Calculations on Al substituting for Si in ZnSiN2 (space group P3m1) (under +1.2% of biaxial strain in the (0001) plane (on the ordered crystal's own axes), 1 in 9) with SevenNet-l3i5 (machine-learned potential) yield a substitution energy of -0.62 eV.